Computed values

La1 P4 Rh6 in P-6m2, #187 / r²SCAN / La 5d contribution to N(E_F) in states per eV per La atom 0.29 / La 4f contribution to N(E_F) in states per eV per La atom 0.044 / Rh 4d contribution to N(E_F) in states per eV per Rh atom 0.56 / P 3p contribution to N(E_F) in states per eV per P atom 0.24
A15 Ta3Ge / r²SCAN / Ta 5d contribution to N(E_F) in states per eV per Ta atom 1.38 / Ge 4s contribution to N(E_F) in states per eV per Ge atom 0.031 / Ge 4p contribution to N(E_F) in states per eV per Ge atom 0.20
In21 Pd10 Sm4 in C2/m, #12 / r²SCAN / Sm 5d contribution to N(E_F) in states per eV per Sm atom 0.59 / Pd 4d contribution to N(E_F) in states per eV per Pd atom 0.17 / In 5s contribution to N(E_F) in states per eV per In atom 0.051 / In 5p contribution to N(E_F) in states per eV per In atom 0.25
BaCu2Zn3 in P6/mmm / r²SCAN / Ba 5d contribution to N(E_F) in states per eV per Ba atom 1.20 / Cu 3d contribution to N(E_F) in states per eV per Cu atom 0.11 / Zn 3d contribution to N(E_F) in states per eV per Zn atom 0.009
MgBi2 in Cmcm / r2SCAN+rVV10 / Bi 6s contribution to N(E_F) in states per eV per Bi atom 0.020 / Bi 6p contribution to N(E_F) in states per eV per Bi atom 0.56
Cr2 Pd1 S4 in Fd-3m, #227 / r²SCAN / Pd 4d contribution to N(E_F) in states per eV per Pd atom 0.90 / Cr 3d contribution to N(E_F) in states per eV per Cr atom 0.32 / S 3p contribution to N(E_F) in states per eV per S atom 0.32
Co1 Ni9 V2 in P4/mmm, #123 / r²SCAN / V 3d contribution to N(E_F) in states per eV per V atom 0.55 / Co 3d contribution to N(E_F) in states per eV per Co atom 0.96 / Ni 3d contribution to N(E_F) in states per eV per Ni atom 0.25
Al2 Sc1 Y2 in Immm, #71 / r²SCAN / Y 4d contribution to N(E_F) in states per eV per Y atom 0.66 / Sc 3d contribution to N(E_F) in states per eV per Sc atom 0.65 / Al 3p contribution to N(E_F) in states per eV per Al atom 0.28
ordered SnTa0.5Nb0.5Se2 in P-6m2, #187 / r²SCAN / Sn 5s contribution to N(E_F) in states per eV per Sn atom 0.085 / Sn 5p contribution to N(E_F) in states per eV per Sn atom 0.27 / Ta 5d contribution to N(E_F) in states per eV per Ta atom 0.92 / Nb 4d contribution to N(E_F) in states per eV per Nb atom 0.35 / Se 4p contribution to N(E_F) in states per eV per Se atom 0.087
In1 P2 S3 Sc6 in C2/m, #12 / r²SCAN / Sc 3d contribution to N(E_F) in states per eV per Sc atom 0.51 / In 5s contribution to N(E_F) in states per eV per In atom 0.005 / In 5p contribution to N(E_F) in states per eV per In atom 0.45 / P 3p contribution to N(E_F) in states per eV per P atom 0.064 / S 3p contribution to N(E_F) in states per eV per S atom 0.061
Co2 Fe3 Ga3 in R3m, #160 / r²SCAN / Fe 3d contribution to N(E_F) in states per eV per Fe atom 0.63 / Co 3d contribution to N(E_F) in states per eV per Co atom 0.69 / Ga 4s contribution to N(E_F) in states per eV per Ga atom 0.034 / Ga 4p contribution to N(E_F) in states per eV per Ga atom 0.18
Zr4MnIr3 in I4/mmm / r²SCAN / Zr 4d contribution to N(E_F) in states per eV per Zr atom 0.78 / Mn 3d contribution to N(E_F) in states per eV per Mn atom 1.19 / Ir 5d contribution to N(E_F) in states per eV per Ir atom 0.47
Al1 Ge3 Ru4 in P4/mmm, #123 / r²SCAN / Ru 4d contribution to N(E_F) in states per eV per Ru atom 0.25 / Al 3p contribution to N(E_F) in states per eV per Al atom 0.081 / Ge 4s contribution to N(E_F) in states per eV per Ge atom 0.050 / Ge 4p contribution to N(E_F) in states per eV per Ge atom 0.075
K3Hg2 in Immm / r²SCAN / Hg 5d contribution to N(E_F) in states per eV per Hg atom 0.004
Si1 Te2 Ti6 in P-62m, #189 / r²SCAN / Ti 3d contribution to N(E_F) in states per eV per Ti atom 0.91 / Si 3p contribution to N(E_F) in states per eV per Si atom 0.060 / Te 5s contribution to N(E_F) in states per eV per Te atom 0.004 / Te 5p contribution to N(E_F) in states per eV per Te atom 0.047
B2 Ir5 Sc2 Zn1 in P4/mbm, #127 / r²SCAN / Sc 3d contribution to N(E_F) in states per eV per Sc atom 0.41 / Ir 5d contribution to N(E_F) in states per eV per Ir atom 0.27 / Zn 3d contribution to N(E_F) in states per eV per Zn atom 0.025 / B 2p contribution to N(E_F) in states per eV per B atom 0.13